Computed values

ordered Sn0.125Ge0.875 in C2/m, no. 12, neutral Ge monovacancy (site 2 of 5), 32-atom cell, Ge-rich growth conditions
functional: OFR2
remark: doubtful: it includes the strain energy of another functional's geometry
E_form: 2.08 eV

(110) Au4Ag4Sn surface in I4/mmm, no. 139, d_slab = 12.6 Å
functional: HSE12s
theoretical E_gap: 0.00 eV

Bi3TaO7 in C222_1, no. 20, W on the Ta site, on 1 of 4 sublattice sites
functional: r²SCAN
total magnetic moment per cell: 1 μB

Hf6VC7 in C2/m, neutral C vacancy (site 2 of 4), 42-atom cell, from the pure elements
functional: PBEsol
E_form: 1.09 eV

RuSn2 in I4/mcm, no. 140
functional: PBEsol+DMFT
maximum long-time d-shell magnetic moment in the paramagnetic phase: 0.113 μB
largest unscreened (instantaneous) d-shell local moment: 1.456 μB

Mn2Pd9Ag in P4/mmm, no. 123, neutral Mn antisite on the Ag site, supercell size: 48 atoms
functional: PBEsol+DMFT
maximum long-time d-shell magnetic moment in the paramagnetic phase: 4.182 μB
largest unscreened (instantaneous) d-shell local moment: 4.253 μB

MnFeSi2 in P4/mmm, no. 123, neutral Si monovacancy, supercell size: 32 atoms
functional: PBEsol+DMFT
maximum long-time d-shell magnetic moment in the paramagnetic phase: 1.262 μB
largest unscreened (instantaneous) d-shell local moment: 2.174 μB

ScCuHfSe4 in Imma, no. 74, Co on the Cu site, on 1 of 4 sublattice sites
functional: r²SCAN
remark: doubtful: the moment doesn't fit the electron count, so bands are partly filled on this k-mesh
total magnetic moment per cell: 2.372 μB
maximum local spin moment: 2.117 μB

ordered MoS1.5Se0.5 in P-6m2, no. 187, neutral S monovacancy (site 3 of 3), supercell size: 36 atoms
functional: r2SCAN+rVV10
mean outward relaxation of the nearest neighbours around the defect: -0.003 Å
maximum host-atom displacement: 0.095 Å

La5Ru2Au in Fmmm, no. 69
functional: HSE03
electronic density of states near the Fermi level (within about 0.4 eV): 0.791 states/eV per atom

(110) ordered ScAs0.5Sb0.5 surface in P4/mmm, no. 123, d_slab = 14.0 Å
functional: WC
work function φ: 4.45 eV

Cd6S2Se3Te in P31m, (10-10) surface, 12.9 Å film
functional: TM
remark: doubtful: it includes the strain energy of another functional's geometry
γ_surf: 0.36 J/m2